Calculated properties

At the r2SCAN+rVV10 level, EtOH adsorbed on amorphous Al2O3 with 7.2 OH per nm² (coverage 0.90 per nm², intact) (remark: one small patch, and a learned potential made the glass; the surface is metastable, as it has a lower form) shows a Bader charge on the adsorbate (net, positive for electron loss) of 0.00 e and a vacuum energy level shift on adsorption of -0.74 eV.